Simulation summary

hydroxylated m-HfO2(-111) surface with terminal OH, bridging OH and H2O coverages of 2.3, 2.3 and 2.3 nm⁻², F atom (bonded to Mo, and to Hf of the surface; accepting an H bond from O; F-Mo 2.01 Å, F-surface Hf 2.40 Å) of intact adsorbed MoF6, θ = 0.76 nm⁻² by r²SCAN+rVV10 (remark: a bond of the surface opens) → H···A distance as acceptor A in O–H···A 1.79 Å, perpendicular height above the outermost heavy atom of the adsorbate-free substrate -0.4 Å